DFT results

When Al3CuTi2 (P63/mmc) (+3.6% shear strain between [11-20] and [0001]) is calculated with EAM (force field) (remark: doubtful: it relaxed to a cell whose proportions differ from the given one's by over 8%), the E_strain is 1.283 meV atom⁻¹ and the shear stress τ is 0.726 GPa. When CuPdLa2 (P4/mmm) is calculated with PBEsol, the elastic modulus C13 is 55.13 GPa, the elastic modulus C33 is 80.23 GPa, the elastic modulus C44 is 13.23 GPa, the polycrystalline Poisson's ratio ν (Hill average) is 0.397, the longitudinal sound velocity v_l (polycrystalline) is 3.268 km s⁻¹ and the shear sound speed (polycrystalline) is 1.349 km s⁻¹. We ran HSE06 on Zn4CsP2As (P4/mmm) and found that its calculated lowest direct bandgap is 1.019 eV. When Sc3InGa2Al4P10 (C2) is calculated with r2SCAN, the hole effective mass (harmonic mean over directions) is 0.959 m_0. We ran PBEsol+SOC on CuCoIrTi (F-43m) (on the lattice of TiIrCoAl) and found that its calculated band gap E_g is 0.0 eV. We ran MACE-MPA-0 (machine-learned potential) on SnEu3SeTe3 (R3m) and found that its average volume per atom is 33 Å³/atom. When CsGeBiI6 (P312) is calculated with r2SCAN, the calculated band gap E_g is 2.7 eV. When WReTe4 (P-3m1) is calculated with HSE06, the net spin moment is 0.2 Bohr magnetons per atom. When elemental silicon-II is calculated with MACE-MPA-0 (machine-learned potential), the relative total energy (P6/mmm phase taken as zero) is -24.54 meV atom⁻¹. We ran OFR2 on Zr5Se8Te2 (P3m1) (-3% biaxial strain in the (0001) plane) and found that its electronic density of states near the Fermi level (within about 0.4 eV) is 0.219 states/eV per atom. We ran r2SCAN+SOC on caesium cyanide (Pmmn) and found that its effective mass of electrons is 0.96 m_0. When Ag2CdMgCs2S4 (C222) is calculated with WC, the effective mass of electrons is 0.38 m_0. We ran PBEsol on Ni2Pt7 (P-31m) (no spin) and found that its electronic density of states near the Fermi level (within about 0.4 eV) is 1.735 states/eV per atom and its energy with respect to the ferromagnetically initialized state is 51.00 meV per Ni atom. When GaFeY (P4/nmm) (+2% biaxial strain in the (110) plane) is calculated with PET-OMAD-S (machine-learned potential), the E_strain is 6.858 meV atom⁻¹ and the mean biaxial stress (tension positive) is 2.960 GPa. We ran rVV10 on C20H13Br2As (P-1) (remark: without LO-TO splitting) and found that its top zone-centre optical mode is 3116 cm-1. We ran r2SCAN on barium indium oxide (Ima2) (+1% biaxial strain in the (001) plane, other dimensions held) and found that its E_strain is 2.162 meV atom⁻¹ and its mean biaxial stress (tension positive) is 2.355 GPa.